Calculated properties

crystal, system, method, remark, vertical -2 → -1 trap level referenced to the VBM of 4H-SiC [eV], ionic relaxation energy in charge state -1 after a vertical transition from charge state -2 [eV], "mass-weighted atomic displacement on charge capture or emission, ΔQ (-1/-2) [amu^½ Å]"
near-interfacial interstitial C in a stack of nitrided SiO2 on the polar faces of 4H-SiC, "0.6 Å into the amorphous SiO2 from interface 2, the C face, (000-1), of 4H-SiC against nitrided SiO2, bonded to 1 N + 1 O + 1 Si at charge +2, bonded to 1 N + 1 O + 2 Si at charge -2", DFT-HSE06, one site in one model; one charge is only metastable; includes a wider rearrangement of the stack; this method missed its lab check; includes rebonding, 1.45, 2.13, 16.1